Calculated properties

Calculations on an O vacancy with added H and OH near the interface of nitrided SiO2 on the polar faces of 4H-SiC (0.9 Å into the amorphous SiO2 from interface 1, the Si face, (0001), of 4H-SiC against nitrided SiO2) with HSE06 (remark: one site in one model; a metastable level; a lower structure may be missing; its rebonding leaves an atom further out short of a bond; the defect moves or rebonds away from this site; this method missed its lab check) yield an ε(+2/+1) − E$_{VBM}$, 4H-SiC of 2.46 eV. Calculations on aqueous HO$_2$⁻ oxidation of the corner SiF-Si bond on an H-terminated Si10 cage representing Si(111) (stepwise oxidative pathway, 1 M etchant, 3 added explicit waters) with ωB97M-V/SMD//B3LYP-D4 (remark: this method missed its lab check) yield a G(intermediate) − G(separated reactants) with the bond still intact at 25 °C of 5.1 kJ mol⁻¹ and a second transition-state free energy at 25 °C for silicon–oxygen bond formation with hydrogen transfer and cleavage of the Si–Si and O–O bonds, referenced to infinitely separated reactants of 36.3 kJ mol⁻¹. Calculations on a C atom (in C9H15Pt; bonded to 3 H and Pt; 4.0 Å above the adsorbate-free surface's top heavy atom; one of 2 alike) of the adsorbed product of the step Pt(MeCp)Me3 → C9H15Pt* + H* (Pt(MeCp)Me3 dissociates at a C-H bond of the ring's methyl) on (2×2)-O_fcc/Ir(111) at θ_O = 0.25 (adsorption density 0.98 nm⁻²) with RPBE ΔSCF on r2SCAN+rVV10 geometries (remark: not checked against measurements; the product may have lower forms; a charge-transfer final state, so the main line may lie higher) yield a C 1s XPS chemical shift vs. C bonded to 3 H and Pt in gas-phase (MeCp)PtMe3 (adsorbate-free surface work function added) of 0.20 eV. Calculations on an ordered monolayer of the amine C12H27N (R-NH2 → RNH2*, R = dodecyl) on bare CoSi2(111), ending in a Si-Co-Si trilayer (3.28 molecules per square nanometre, with 2 in the computational cell) with rev-vdW-DF2 yield a gauche defect count of the molecular tails of 0 per cell, an avg. no. of bonds to substrate of 1 per molecule and a bond length ⟨r(N_mol–Si_surf)⟩ of 2.05 Å. With RPBE, we obtain for a single Al adatom at an Bi-substituted A-type step of Al(111), with every second edge atom replaced by Bi (remark: the adatom is metastable, as it's lower once it enters or rearranges the surface; the added element's arrangement is assumed) an energy change on moving from the terrace to the foot of the step of -0.423 eV. With r2SCAN, we obtain for a vacant Al site next to the H interstitial in wurtzite AlN (P6$_3$mc, no. 186) (charge -1, C1 but nearly Cs symmetry, local vibrational mode: the 3rd highest of 3, a bend or wag of H across its bond to N) a harmonic wavenumber of 953 cm^-1 and a ν̃_harm (¹⁴N → ¹⁵N at an N 1.03 Å from the defect H) of 949 cm^-1. With r2SCAN+rVV10 on r2SCAN geometries, we obtain for one impact of a neutral 50 eV Ar atom on free-standing single-layer hexagonal BN (incident at 30° from the normal, on a line that passes 1.61 Å from B at the top and 0.39 Å from N at the top, slab at 0 K, at the moment of the greatest force on the projectile) (remark: not checked against measurements; one trajectory, not a mean) a potential energy change ΔE$_{pot}$ from the resting slab and far-off projectile of 16.39 eV. With r2SCAN on HSE06 geometries, we obtain for a Si atom occupying a Hf lattice site next to a Si atom occupying a Hf lattice site in monoclinic HfO$_2$ (charge -1, spin 1/2, about C1 symmetry, nucleus: Si with 4 O at 1.66 to 1.72 Å, part of the defect, 3.97 Å from the atom with the most spin) (remark: this charge is never the stable one) an atomic spin population (Voronoi partitioning) of 0.002 electrons. With ωB97M-V/SMD//B3LYP-D4 with 12 explicit outer waters plus a DLPNO-CCSD(T) correction found without them, we obtain for the aqueous equilibrium [WO$_3$(OH)]⁻ + C$_7$H$_6$O$_3$ ⇌ [WO$_2$(C$_7$H$_4$O$_3$)(OH)(H$_2$O)]⁻ (ligand, in any protonation state: salicylate) (remark: not checked against measurements, and ωB97M-V/SMD's mean absolute error on binding constants is 2.5 log units) a logarithmic equilibrium constant log K at 25 °C of 5.1. With a mean-field microkinetic model on rev-vdW-DF2 (worse than guessing on published processes), we obtain for MoCl$_5$/SiHCl$_3$/H$_2$ thermal ALD of MoSi$_2$ on Si-terminated hexagonal MoSi$_2$(10$\bar{1}$1) (doses: 10 Pa for 2 s then 100 Pa for 10 s then 100 Pa for 10 s, with 5 s purges) (remark: this model missed its lab check; some by-products' volatility is assumed; saturation is unsure, as dense layers rebuild the surface; no growth of MoSi2, with solid MoCl2 favoured; that may be false, as this functional puts deposition too far uphill) a net Mo gain per ALD cycle at a substrate temperature of 100 °C of 0.00 atoms/nm² and a net Si gain per ALD cycle at a substrate temperature of 100 °C of 0.00 atoms/nm². With HSE06 on r2SCAN geometries, we obtain for the 12 Ga atoms in amorphous Ga-Zn oxide (Ga:Zn = 1:5) (defect-free, quenched sample 3) (remark: such values missed their lab check; a learned potential made the glass) an all-site mean magnitude of C_Q (eQV_zz/h) for ⁷¹Ga of 14.9 MHz and an average absolute ⁷¹Ga NQCC (C_Q) across the 11 sites bonded to 4 O atoms of 15.4 MHz. With r2SCAN+rVV10, we obtain for a F atom occupying an As lattice site in tetragonal Al$_2$SbAs (P$\bar{4}$m2, no. 115) (ordered phase of the alloy) a shortest F–Al separation, defect charge +2 of 1.88 Å, a magnitude of the F displacement from its lattice site for defect charge +2 of 1.10 Å, a shortest F–Al separation, defect charge 0 of 1.87 Å and a magnitude of the F displacement from its lattice site for defect charge 0 of 1.36 Å. Calculations on an O atom (bonded to 3 In and 1 Zn; 2.93 Å from the defect) at an O vacancy with one H 4.0 Å away (charge -1; as H on metal; the missing O was bonded to 2 In and 2 Zn; the metals nearest to the vacant site are In at 1.3 Å, In at 1.7 Å, In at 2.8 Å, Zn at 3.8 Å and Ga at 3.8 Å) in a-In–Ga–Zn–O with cation ratio In:Ga:Zn = 3:1:2 with r2SCAN (remark: not checked against measurements; a learned potential made the glass; metals trap two of the electrons, and in HSE06 such forms are almost never as stable as charge +1; without the cell's charged background, about 0.2 eV higher per unit of positive charge; with the core hole its sign may differ) yield an initial-state contribution to the O 1s binding energy shift from the average over O atoms in the defect-free film of -0.37 eV and an initial-state ΔBE(O 1s) vs. the same atom without the defect of -0.28 eV. Calculations on RhO(hfac)* → Rh(hfac)* + O* on Rh(211) (hfac: hexafluoroacetylacetonate) with rev-vdW-DF2 (remark: this method missed its lab check) yield an activation barrier relative to the adsorbed reactant of 0.50 eV. Calculations on the band of the bend of OH bonded to Si (mixed with the Si-O stretch of OH bonded to Si; the higher in wavenumber of 2 such; one mode per cell) at the reacting site after the step La-O-H* + HfCl4 → La-O-HfCl3* + HCl (earlier: LaCp3 binds at O-H and loses Cp as CpH, then H2O replaces the grafted group's Cp with OH, releasing CpH (twice)) on SiO$_2$(101) (α-cristobalite, 4.9 single silanols/nm²) (1.6 nm² supercell) with r2SCAN+rVV10 (remark: such values missed their lab check in r2SCAN+rVV10; the product may have lower forms) yield a harmonic wavenumber of 968 cm^-1. With HSE06, we obtain for (V_O + N) near the interface of amorphous SiO$_2$ with overlying monoclinic HfO$_2$(001) (0.8 Å from interface 2 in m-HfO$_2$) (remark: one site in one model; the passivant doesn't stay bonded at the defect; includes a wider rearrangement of the stack; this method missed its lab check) a height of the +5/+4 charge-state transition level above the valence band maximum of monoclinic HfO$_2$ of 0.65 eV. With HISS, we obtain for In on Si's site next to interstitial Ni in diamond cubic Si (Fd-3m) (net spin 1 μB at charge 0 and 0 μB at charge -1, in a metastable form at charge -1) a ΔQ (0/-1) of 1.37 amu^½ Å and a largest atomic displacement between the 0 and -1 charge states of 0.13 Å. Calculations on a substitutional Al dopant next to the H interstitial in diamond-cubic Ge (Fd$\bar{3}$m, no. 227) (experimental lattice parameters, charge state 0, Cs symmetry) with RPBE (remark: the cell may be too small) yield a d(H–Ge) at the defect (64-atom host supercell, 1 k-point) of 1.631 Å and a d(Al–H) at the defect (64-atom host supercell, 1 k-point) of 1.698 Å. With harmonic transition-state theory on rev-vdW-DF2, we obtain for the reaction Ni(EtCp)2* → Ni(cyclo[C(CHCH3)CHCHCHCH])(EtCp)* + H* on Al/Ni-terminated NiAl(110) precovered with 1.8 CH3CH(CH2)CH3 per nm² (1.64 nm² surface supercell) (remark: this method missed its lab check on clean surfaces' barriers; may be too fast, as any rise to the separated fragments isn't counted) a log10 k$_f$(200 °C) in s⁻¹ of 6.2, a log10 k$_f$(300 °C) in s⁻¹ of 7.4 and a log10 k$_f$(400 °C) in s⁻¹ of 8.3. Calculations on an Ir atom occupying a Ga lattice site in hexagonal GaN (charge +2, atom: Ga with 4 N at 1.92 to 2.02 Å, 3.2 Å from the defect) with r2SCAN yield a ground-state Bader charge of Ga of 1.61 e and a Bader charge difference Δq of Ga (defective minus pristine crystal) of 0.00 e. Calculations on the aqueous cleavage of the Si-N bond of Si(NH2)2-NH in the ring Si(NH2)2NH(SiH2NH)3 (a cluster model of silicon nitride) by water (helped by H3PO4) (3 further explicit waters, etchant at 1 mol/L, associative path) with ωB97M-V/SMD//B3LYP-D4 (remark: this method missed its lab check) yield a relative electronic energy of the pre-reactive complex (separated reactants set to zero) of -75.7 kJ mol⁻¹, an E$_{el}$(TS1, Si-O formation) − E$_{el}$(separated reactants) of -55.0 kJ mol⁻¹, an electronic energy of the first intermediate (adduct) relative to the separated reactants of -109.7 kJ mol⁻¹, a ΔE$_{elec}$ of transition state TS2 (2-fold H transfer) vs. separated reactants of -89.1 kJ mol⁻¹, a ΔE$_{elec}$ of INT2 (adduct) vs. separated reactants of -136.4 kJ mol⁻¹ and an electronic energy of transition state 3, where the silicon–oxygen bond forms, relative to infinitely separated reactants of -96.4 kJ mol⁻¹. Calculations on the Ti interstitial in cubic BAs (defect charge +1, spin magnetic moment 3 μ$_B$) with HSE06 yield a nearest-neighbor Ti–B distance (4 B atoms) of 2.15 Å, a stretching force constant between titanium and each of its 4 nearest boron atoms of 7.0 eV/Å², a nearest-neighbor Ti–As distance (6 As atoms) of 2.52 Å and a stretching force constant between titanium and each of its 6 nearest arsenic atoms of 7.9 eV/Å². With r2SCAN on HSE06 geometries, we obtain for N on O's site next to N on O's site in rutile GeO2 (P42/mnm) (charge -1, spin 1/2, about C1 symmetry, nucleus: N with 3 Ge at 1.82 to 1.83 Å, part of the defect, 2.7 Å from the atom with the most spin) (remark: in a test radical the isotropic part was over 25% off the all-electron value) an a$_{iso}$(¹⁴N) of 11.9 MHz and a ¹⁴N dipolar HFCC A$_{dip}$ (A∥ = A$_{iso}$ + 2A_dip) of 6.69 MHz. Calculations on Ca on W's site in WSi2 (I4/mmm) with r2SCAN yield a partial charge on calcium from Bader analysis of 1.07 e, a local magnetic moment on Ca of 0 μB, a trace of the relaxation volume tensor of 12.3 Å^3, a shortest Ca-Si interatomic distance of 2.69 Å and a shortest Ca-W interatomic distance of 3.21 Å. Calculations on a B atom occupying a C lattice site next to a P atom occupying a C lattice site in 4H-SiC (4H polytype, charge +1, spin 1/2, on the quasi-cubic site of C and the quasi-cubic site of C, about C1 symmetry, nucleus: Si with 3 C at 1.87 to 1.88 Å and 1 B at 2.01 Å, 2.01 Å from the atom with the most spin) with PBEsol on HSE06 geometries (remark: the isotropic part lacks core polarization) yield an isotropic hyperfine interaction with the ²⁹Si nucleus of -33.7 MHz and a ²⁹Si dipolar hyperfine coupling T (A∥ = a$_{iso}$ + 2T) of -16.4 MHz. With r2SCAN, we obtain for an O atom (bonded to 4 In; 3.04 Å from the defect) (the higher in coupling of 2 such) at an O vacancy holding one H (charge +1; as H on metal; the missing O was bonded to 4 In; nearest metals In at 2.0 Å, In at 2.4 Å, In at 2.5 Å, In at 2.6 Å and In at 3.4 Å) in amorphous form of In$_2$O$_3$ (remark: such values missed their lab check; a learned potential made the glass) a C_Q (e²qQ/h) of ¹⁷O of 2.14 MHz and an EFG asymmetry parameter η of 0.59. Calculations on polar Pca2₁ Hf$_{0.5}$Zr$_{0.5}$O$_2$ containing Zn on 3.12% of cation sites together with compensating O-site vacancies on 1.56% of O sites (film orientation (001), biaxial strain -2%, one Zr$_{16}$Hf$_{15}$ZnO$_{63}$ SQS, switching path: uniform, polar ↔ spacer layer swap) with LDA (remark: the same calculation in r2SCAN+rVV10 missed its lab check; real films switch at far lower fields) yield a forward intrinsic coercive field (maximum-slope estimate from the switching path) of 11.2 MV/cm and an intrinsic switching field from the maximum slope of the energy path, backward of 9.7 MV/cm. Calculations on a single Zr adatom at an A step (with a square microfacet) of Ni(111) with transition-state theory on RPBE (remark: the same calculation in r2SCAN+rVV10 missed its lab check on barriers) yield a per-path rate constant for hopping along the foot of the step at 25 °C of 7.7e+08 s⁻¹, a per-path rate constant for hopping along the foot of the step at 100 °C of 3.9e+09 s⁻¹, a per-path rate constant for hopping along the foot of the step at 250 °C of 2.4e+10 s⁻¹ and a per-path rate constant for hopping along the foot of the step at 400 °C of 6.7e+10 s⁻¹. With PBEsol + Landauer transport, we obtain for P substituting for Al at the Σ7 (321)[-111] symmetric tilt grain boundary in CsCl-type RuAl (3.0 solute atoms per nm²) (remark: the same calculation in r2SCAN missed its lab check on pure metals' clean boundaries; may not be converged) a solute-induced increase in specific grain boundary resistance of -0.080 fΩ m², a RA product of 0.993 fΩ m², an average electron reflection coefficient of 57.6 % and a specific Landauer conductance (per unit area) of 0.5801 ×10¹⁵ S/m². Calculations on a B atom occupying a Ge lattice site next to a vacant Si site in zinc blende SiGe (an ordered alloy, charge -1, C3v symmetry, local vibrational mode: the highest of 3, 2-fold degenerate) with PBEsol at r2SCAN's lattice (remark: the ground state's spin is unsure; another spin is lower in r2SCAN) yield an ω$_{harm}$ (64-site cell, 1 k-point) of 687 cm^-1. With HSE06 on r2SCAN+rVV10 geometries, we obtain for wurtzite GaN with 25% Be and 25% Sn on the cation sublattice (zero pressure, one Ga$_{24}$Be$_{12}$Sn$_{12}$N$_{48}$ SQS) (remark: this method missed its lab check) a calculated energy band gap (counting any defect levels) of 2.25 eV. Calculations on a Ga atom (with a share of the trapped electrons; neighbours O at 1.83, 1.88 and 1.95 Å; nearest metal In at 2.63 Å; 2.48 Å from the defect) at an O vacancy (charge 0; the missing O was bonded to 1 In, 1 Ga and 1 Zn; nearest metals Zn at 2.1 Å, In at 2.3 Å, Ga at 2.5 Å, Ga at 2.6 Å and Zn at 3.2 Å) in a-In–Ga–Zn–O with cation ratio In:Ga:Zn = 3:2:1 with LAK ΔSCF on r2SCAN geometries (remark: not checked against measurements; a learned potential made the glass) yield a Ga 2p XPS binding energy shift vs. the mean over Ga atoms in the defect-free film of -0.28 eV.